Computed values

crystal; symmetry; system; method; remark; result
Al adatom on Al-terminated θ-CuAl2(001); -; ideal bulk truncation, energetically most favorable termination; r2SCAN + transition-state theory with r2SCAN vibrations; this method missed its lab check on pure metals' adatoms; "decimal logarithm of the defect diffusivity in cm²/s at 300 °C -5.1; decimal logarithm of the thickness-weighted surface mass diffusivity δD in cm³/s at 100 °C in the stoichiometric crystal -21.7; decimal logarithm of the thickness-weighted surface mass diffusivity δD in cm³/s at 300 °C in the stoichiometric crystal -17.2; decimal logarithm of the thickness-weighted surface mass diffusivity δD in cm³/s at 400 °C in the stoichiometric crystal -16.0"
Al adatom on Al-terminated D513 Ni2Al3(0001); -; ideal bulk truncation, energetically most favorable termination; RPBE + transition-state theory with r2SCAN vibrations; "the same calculation in r2SCAN missed its lab check on pure metals' adatoms; this ideal face wouldn't be stable in equilibrium"; decimal logarithm of the defect diffusivity in cm²/s at 300 °C -6.5
Al5Mo; R-3c; aluminum-on-molybdenum-site plus molybdenum monovacancy pair; r2SCAN + transition-state theory with r2SCAN vibrations; "this method missed its lab check on diffusion in compounds; uses lower magnetic states in which it wasn't relaxed"; log₁₀ of the defect's own diffusivity parallel to c (cm²/s, not multiplied by defect concentration) at 300 °C -39.8
Si vacancy on Ni/Si-terminated δ-Ni2Si(001); -; ideal bulk truncation, energetically most favorable termination; PBEsol + transition-state theory with r2SCAN vibrations; "the same calculation in r2SCAN missed its lab check on pure metals' adatoms; its lowest form is Si vacancy plus Ni vacancy plus Ni adatom; a lower path may exist; a lower form of the defect may exist; may not be converged with the cell's size; this ideal face wouldn't be stable in equilibrium"; log10 of the defect diffusion coefficient in cm²/s at 300 °C perpendicular to [010] -12.7
Zr2Si (dizirconium silicide); I4/mcm; zirconium-on-silicon-site plus silicon monovacancy pair; PBEsol + transition-state theory with r2SCAN vibrations; "the same calculation in r2SCAN missed its lab check on diffusion in compounds; a lower path may exist"; lg D of the defect itself, ⊥ c, 300 °C, D in cm² s⁻¹ -45.5
OsSi; Pm-3m; interstitial Os; PBEsol + transition-state theory with r2SCAN vibrations; "the same calculation in r2SCAN missed its lab check on diffusion in compounds; a lower path may exist"; log₁₀ of the defect's own diffusivity (cm²/s, not multiplied by defect concentration) at 300 °C -8.2
vacancy left by removing one Si atom from the Hf/Si-terminated (101) surface of CuAl2-type Hf2Si; -; ideal bulk truncation, energetically most favorable termination; PBEsol + transition-state theory with r2SCAN vibrations; "the same calculation in r2SCAN missed its lab check on pure metals' adatoms; this ideal face wouldn't be stable in equilibrium"; "log10 of the defect diffusion coefficient in cm²/s at 300 °C perpendicular to [-1-11] -27.6; log10 of the surface diffusion coefficient for mass transport times layer thickness, δD_s in cm³/s, at 100 °C across [-1-11] for the stoichiometric crystal -67.8; log10 of the surface diffusion coefficient for mass transport times layer thickness, δD_s in cm³/s, at 300 °C across [-1-11] for the stoichiometric crystal -47.1; log10 of the surface diffusion coefficient for mass transport times layer thickness, δD_s in cm³/s, at 400 °C across [-1-11] for the stoichiometric crystal -41.4"
Ir; Fm-3m; Ir vacancy; RPBE + transition-state theory with r2SCAN vibrations; the same calculation in r2SCAN missed its lab check on diffusion in compounds, but not in pure metals; log₁₀ of the defect's own diffusivity (cm²/s, not multiplied by defect concentration) at 300 °C -22.2
Hf_ad on Al-terminated D0_22-Al3Hf(112); -; topmost atoms moved to the most favorable positions found, as-cut periodicity retained; PBEsol + transition-state theory with r2SCAN vibrations; "the same calculation in r2SCAN missed its lab check on pure metals' adatoms; its lowest form is Hf on Al's site plus Al adatom; a lower path may exist; no saddle was resolved above the path's highest minimum; the saddle point is unconfirmed"; "log10 of the defect diffusion coefficient in cm²/s at 300 °C perpendicular to [11-1] -15.9; log10 of the surface diffusion coefficient for mass transport times layer thickness, δD_s in cm³/s, at 100 °C across [11-1] for the stoichiometric crystal -53.4; log10 of the surface diffusion coefficient for mass transport times layer thickness, δD_s in cm³/s, at 300 °C across [11-1] for the stoichiometric crystal -38.1; log10 of the surface diffusion coefficient for mass transport times layer thickness, δD_s in cm³/s, at 400 °C across [11-1] for the stoichiometric crystal -33.8"
the Al vacancy on Ca-terminated C15 Al2Ca(311); -; ideal cut, lowest-energy termination; PBEsol + transition-state theory with r2SCAN vibrations; "the same calculation in r2SCAN missed its lab check on pure metals' adatoms; this ideal face wouldn't be stable in equilibrium"; "lg D_defect (D in cm²/s, 300 °C, along [0-11]) -9.2; log10 of the surface mass-transport diffusivity δD (cm³/s) at 100 °C along [0-11], stoichiometric crystal -24.4; log10 of the surface mass-transport diffusivity δD (cm³/s) at 300 °C along [0-11], stoichiometric crystal -19.0; log10 of the surface mass-transport diffusivity δD (cm³/s) at 400 °C along [0-11], stoichiometric crystal -17.5"
Al vacancy on Al/Pt-terminated fluorite PtAl2(110); -; non-reconstructed surface; r2SCAN + transition-state theory with r2SCAN vibrations; "this method missed its lab check on pure metals' adatoms; this ideal face wouldn't be stable in equilibrium"; "log10 of the defect diffusion coefficient in cm²/s at 300 °C perpendicular to [-110] -8.7; log10 of the surface diffusion coefficient for mass transport times layer thickness, δD_s in cm³/s, at 100 °C across [-110] for the stoichiometric crystal -33.9; log10 of the surface diffusion coefficient for mass transport times layer thickness, δD_s in cm³/s, at 300 °C across [-110] for the stoichiometric crystal -25.3; log10 of the surface diffusion coefficient for mass transport times layer thickness, δD_s in cm³/s, at 400 °C across [-110] for the stoichiometric crystal -22.9"
Zr adatom on Al-terminated D023 Al3Zr(110); -; ideal bulk truncation, energetically most favorable termination; r2SCAN + transition-state theory with r2SCAN vibrations; "this method missed its lab check on pure metals' adatoms; its lowest form is Zr on Al's site plus Al adatom; a lower path may exist; uses lower magnetic states in which it wasn't relaxed"; "log10 of the defect diffusion coefficient in cm²/s at 300 °C perpendicular to [-110] -14.6; log10 of the surface diffusion coefficient for mass transport times layer thickness, δD_s in cm³/s, at 100 °C across [-110] for the stoichiometric crystal -49.9; log10 of the surface diffusion coefficient for mass transport times layer thickness, δD_s in cm³/s, at 300 °C across [-110] for the stoichiometric crystal -35.6; log10 of the surface diffusion coefficient for mass transport times layer thickness, δD_s in cm³/s, at 400 °C across [-110] for the stoichiometric crystal -31.6"
the Si adatom on Si-terminated C40 NbSi2(10-11); -; top atoms shifted to the lowest form found in the cut's own cell; RPBE + transition-state theory with r2SCAN vibrations; "the same calculation in r2SCAN missed its lab check on pure metals' adatoms; a lower path may exist; this form of the face wouldn't be stable in equilibrium"; log10 of the defect diffusion coefficient in cm²/s at 300 °C perpendicular to [010] -6.6
Sc adatom on Al-terminated L12 Al3Sc(210); -; ideal bulk truncation, energetically most favorable termination; RPBE + transition-state theory with r2SCAN vibrations; "the same calculation in r2SCAN missed its lab check on pure metals' adatoms; a lower path may exist; uses lower magnetic states in which it wasn't relaxed; this ideal face wouldn't be stable in equilibrium"; log10 of the defect diffusion coefficient in cm²/s at 300 °C perpendicular to [001] -18.4
bcc W(310) surface vacancy; -; non-reconstructed surface; PBEsol + transition-state theory with r2SCAN vibrations; the same calculation in r2SCAN missed its lab check on pure metals' adatoms; "lg D_defect (D in cm²/s, 300 °C, along [001]) -20.2; decimal logarithm of the thickness-weighted surface mass diffusivity δD in cm³/s at 100 °C, [001] direction -42.2; decimal logarithm of the thickness-weighted surface mass diffusivity δD in cm³/s at 300 °C, [001] direction -31.0; decimal logarithm of the thickness-weighted surface mass diffusivity δD in cm³/s at 400 °C, [001] direction -27.9"
ScSi (scandium monosilicide); Cmcm; scandium-on-silicon-site plus silicon monovacancy pair; r2SCAN + transition-state theory with r2SCAN vibrations; "this method missed its lab check on diffusion in compounds; uses lower magnetic states in which it wasn't relaxed"; log₁₀ of the defect's own diffusivity parallel to c (cm²/s, not multiplied by defect concentration) at 300 °C -18.6
Ru2Si; Pnma; interstitial Si (Si_i); PBEsol + transition-state theory with r2SCAN vibrations; "the same calculation in r2SCAN missed its lab check on diffusion in compounds; a lower path may exist"; log10 of the defect diffusion coefficient along the b axis in cm²/s at 300 °C -9.8
HfSi (hafnium monosilicide); Pnma; Si vacancy (V_Si); PBEsol + transition-state theory with r2SCAN vibrations; the same calculation in r2SCAN missed its lab check on diffusion in compounds; log10 of the defect diffusion coefficient along the b axis in cm²/s at 300 °C -10.1
Al3V (vanadium trialuminide); I4/mmm; Al vacancy (Vac_Al), TiAl3 prototype, Pearson symbol tI8; r2SCAN + transition-state theory with r2SCAN vibrations; "this method missed its lab check on diffusion in compounds; uses lower magnetic states in which it wasn't relaxed"; log₁₀ of the defect's own diffusivity parallel to c (cm²/s, not multiplied by defect concentration) at 300 °C -12.3
ZrSi2 (zirconium disilicide); Cmcm; interstitial Si (Si_i); r2SCAN + transition-state theory with r2SCAN vibrations; this method missed its lab check on diffusion in compounds; log10 of the defect diffusion coefficient along the b axis in cm²/s at 300 °C -11.8
vacancy left by removing one Ni atom from the Al/Ni-terminated (110) surface of CsCl-type NiAl; -; non-reconstructed surface; r2SCAN + transition-state theory with r2SCAN vibrations; this method missed its lab check on pure metals' adatoms; "lg D_defect (D in cm²/s, 300 °C, along [001]) -20.1; log10 of the surface mass-transport diffusivity δD (cm³/s) at 100 °C along [001], stoichiometric crystal -48.0; log10 of the surface mass-transport diffusivity δD (cm³/s) at 300 °C along [001], stoichiometric crystal -34.3; log10 of the surface mass-transport diffusivity δD (cm³/s) at 400 °C along [001], stoichiometric crystal -30.5"
Rh adatom on the B20 RhSi(110) slab terminated by a layer of Si atoms; -; ideal bulk truncation, energetically most favorable termination; PBEsol + transition-state theory with r2SCAN vibrations; the same calculation in r2SCAN missed its lab check on pure metals' adatoms; "lg D_defect (D in cm²/s, 300 °C, along [001]) -8.2; log10 of the surface mass-transport diffusivity δD (cm³/s) at 100 °C along [001], stoichiometric crystal -37.0; log10 of the surface mass-transport diffusivity δD (cm³/s) at 300 °C along [001], stoichiometric crystal -27.8; log10 of the surface mass-transport diffusivity δD (cm³/s) at 400 °C along [001], stoichiometric crystal -25.3"
Re2Al; I4/mmm; V_ReV_Al; r2SCAN + transition-state theory with r2SCAN vibrations; "this method missed its lab check on diffusion in compounds; a lower path may exist; uses lower magnetic states in which it wasn't relaxed"; lg D of the defect itself, ⊥ c, 300 °C, D in cm² s⁻¹ -21.8
the Al vacancy on Al-terminated D022 Al3Ti(001); -; ideal cut, lowest-energy termination; r2SCAN + transition-state theory with r2SCAN vibrations; this method missed its lab check on pure metals' adatoms; "decimal logarithm of the defect diffusivity in cm²/s at 300 °C -4.6; decimal logarithm of the thickness-weighted surface mass diffusivity δD in cm³/s at 100 °C in the stoichiometric crystal -22.0; decimal logarithm of the thickness-weighted surface mass diffusivity δD in cm³/s at 300 °C in the stoichiometric crystal -17.5; decimal logarithm of the thickness-weighted surface mass diffusivity δD in cm³/s at 400 °C in the stoichiometric crystal -16.2"